{"compound": "ordered Mg0.5Cd0.125Zn0.375O", "space_group": "P3m1, No. 156", "system": "neutral Cu_i, supercell of 48 atoms", "method": "DFT-r2SCAN", "largest shift of a host atom [Å]": 1.317}
{"compound": "B1 ThC", "system": "B_C, 1 of 16 replaced", "method": "DFT-HSE06", "substitution energy [eV]": 1.18}
{"compound": "Ti5Sn3", "space_group": "P6_3/mcm, No. 193", "system": "Ge_Sn, 1 of 12 replaced", "method": "DFT-PBEsol", "density of states within about 0.4 eV of the Fermi level [states/eV per atom]": 0.901}
{"compound": "FeAl6", "space_group": "Cmcm, No. 63", "system": "Ge_Al (site 2 of 3), 1 of 24 replaced", "method": "optB88-vdW", "remark": "doubtful: it includes the strain energy of another functional's geometry", "substitution energy [eV]": 0.71}